DFT results

r2SCAN+SOC gives a Pt-for-Pd substitution in NiPdScSi3 [C2/m] (1 in 8) (remark: doubtful: it includes the strain energy of another functional's geometry) a substitution energy of -0.50 eV.

PBEsol gives an In-for-Al substitution in AlCr3Nb2 [R-3m] (1 in 4) a substitution energy of 1.79 eV.

optB88-vdW predicts that a Fe-for-Cr substitution in PtCr4Mo [F-43m] (1 in 16) has a density of states within about 0.4 eV of the Fermi level of 0.973 states/eV per atom.

HSE06 predicts that the (11-20) surface of FeCo5Pd2 [P3m1] (6.4 Å film) (remark: doubtful: it includes the strain energy of another functional's geometry) has a surface energy of 1.39 J/m2.

r2SCAN predicts that the (100) facet of Al2ZnW [I-4m2] (3.7 Å film) has a surface energy of 2.29 J/m2.

mBEEF gives an Ag-for-Ni substitution in AuNiPdMn [I-4m2] (1 in 8) (remark: doubtful) a density of states within about 0.4 eV of the Fermi level of 0.487 states/eV per atom, a spin polarisation near the Fermi level of -1.52 % and a largest spin moment on one atom of 4.134 μB.

LDA gives the (11-20) facet of RhLiRb2H6 [P-3m1] (8.9 Å film) (remark: doubtful: it includes the strain energy of another functional's geometry) a surface energy of 0.37 J/m2.

HSE06 predicts that the (11-20) facet of GaMnInF6 [P312] (8.1 Å film) has an ionization energy of 7.06 eV.

mBEEF predicts that V2HfCaO8 [I-4m2] has a mean electron effective mass of 1.01 m_e.

TM gives a Sb-for-Ge substitution (next to 2 Ge and 2 Si) in ordered Si0.5Ge0.5 [R3] (1 in 16) (remark: doubtful: it includes the strain energy of another functional's geometry) a substitution energy of 0.57 eV.

r2SCAN predicts that the (100) facet of Ga2AuPt2 [P4/mbm] (11.1 Å film) has a density of states within about 0.2 eV of the Fermi level of 0.286 states/eV per atom.

r2SCAN predicts that Al2Pt3Nb [P4/mmm] has a calculated band gap of 0.00 eV.